Calculated properties

r2SCAN meta-GGA predicts that barium thulium copper oxide (Ba2TmCu3O6) (P4/mmm) (remark: 4f levels left out; 4f moments left out) has a hydrostatic pressure coefficient of the energy gap of 53.7 meV/GPa, a calculated band gap volume deformation potential of -5.16 eV, a calculated hydrostatic deformation potential of the lowest direct gap (dE/d ln V) of -6.60 eV, a normalized volume derivative of the magnetic moment, (V/M)(dM/dV) of 0.03 and an incompressibility K of 96.0 GPa.
r2SCAN meta-GGA predicts that K2RuCl2F4 (C2/m) has a mean atomic volume of 22 Å³/atom.
r2SCAN meta-GGA predicts that Ba2SrCaAu intermetallic (P4/mmm) has a mean atoms-in-molecules (AIM) basin volume for Ba of 41.5 Å3, a mean atoms-in-molecules (AIM) basin volume for Sr of 34.6 Å3, a mean atoms-in-molecules (AIM) basin volume for Ca of 87.5 Å3 and a mean atoms-in-molecules (AIM) basin volume for Au of 51.4 Å3.
r2SCAN+U+rVV10 gives thallium manganese chloride (Tl5MnCl8) (Cmmm) a DOS-weighted average of E − E_VBM over occupied Cl 3p states of -2.44 eV.
r2SCAN meta-GGA gives Ba2Au4Ga3Si (P-4m2) an Au–Ga nearest-neighbor distance of 2.63 Å, an Au–Si nearest-neighbor distance of 2.63 Å and a Ba–Ga nearest-neighbor distance of 3.46 Å.
r2SCAN+rVV10 predicts that the 121Sb Mössbauer spectrum of HgSbI3 (R-3) has an antimony isomer shift referenced to InSb of -8.31 mm/s, a quadrupolar coupling constant at the Sb nucleus of -0.47 mm/s, an EFG Vzz (Sb) of 1.06 ×10²¹ V/m² and a Sb quadrupolar asymmetry parameter ηQ of 0.00.
r2SCAN meta-GGA predicts that La5RhAg4 (P4/mmm) has a λ at the reflectance dip of 650 nm and a reflectivity at the dip wavelength of 46 %.
r2SCAN meta-GGA predicts that MgPd4GaAl2 (R-3m) has a reflectance at 450 nm of 29 %, a reflectance at 550 nm of 53 %, a reflectance at 633 nm of 84 % and a reflectance at 650 nm of 87 %.